Computed values

r²SCAN gives the Ir_Hf defect in m-HfO2 (in the q = -3 charge state) a Bader charge on a single O atom at 2.0 Å from the defect centre, the lower of 2 distinct values there of -1.25 e, a Bader charge of one O atom 2.0 Å from the defect center (higher value of the 2 types at that distance) of -1.18 e, an average partial charge from Bader analysis of 2 oxygen atoms 2.1 Å away from the defect center of -1.23 e, a Bader charge of one Hf atom 2.7 Å from the defect center of 2.54 e, a Bader charge of one Hf atom 2.9 Å from the defect center of 2.59 e and an O Bader charge averaged over 2 atoms of the type with the lower signed value among 2 types 3.1 Å from the defect center of -1.29 e.